Calculated properties

We ran PBEsol on C-site Pt in 3C-SiC in F4̄3m (defect charge of +2) (remark: from a small supercell, whose images affect the defect strongly) and found that its diagonal element of the isotropic on-site force-constant matrix of Pt is 22.2 eV/Å².